Calculations on the elementary step SiClI* → SiI* + Cl* on the Si-terminated (210) surface of TiSi (cell with b < c < a) with RPBE//rev-vdW-DF2 (remark: not checked against measurements) yield a reaction energy with each species adsorbed separately of -0.01 eV.